| crystal | space group | theory | surface energy [J/m2] |
|---|---|---|---|
| (0 1 1)-oriented PdTe₅ surface | #10 | r2SCAN+rVV10 | 0.42 |